| Compound | System | Method | Remark | Core-level Pt 4f7/2 binding energy (from the Fermi level, calibrated to one measured line) [eV] | Core-level Pt 4f7/2 binding-energy shift (relative to the substrate's own line) [eV] |
|---|---|---|---|---|---|
| bare Pt(111) | surface Pt atom (bonded to 9 Pt, and to N and Ti of the adsorbate; 0.2 Å above the adsorbate-free surface's top heavy atom; one of 2 alike) beside the adsorbed product of the step Ti(NMe2)4 → Ti(NMe2)3* + NMe2*, coverage 0.94 per nm² | RPBE ΔSCF on r2SCAN+rVV10 geometries | its lab check passed, but had no case like this; the program warned about the relaxation's electronic state; the product may have lower forms | 71.36 | 0.30 |